Calculations on an O vacancy near the interface of HfO2 on GaAs(110) (2.0 Å into the amorphous HfO2 from interface 1, the upper (110) face of GaAs against HfO2, at a site bonded to 3 Hf) with hybrid DFT (HSE06) (remark: one site in one model; this method missed its lab check; includes rebonding) yield a trap energy ET − Ev in GaAs band-edge reference, vertical transition +1 → 0 of 1.26 eV, a reorganisation energy released in charge state 0 after vertical charge transition from +1 of 0.76 eV, a trap energy ET − Ev in GaAs band-edge reference, vertical transition 0 → +1 of -0.32 eV, a reorganisation energy released in charge state +1 after vertical charge transition from 0 of 0.83 eV and a ΔQ (+1/0) of 5.9 amu^½ Å.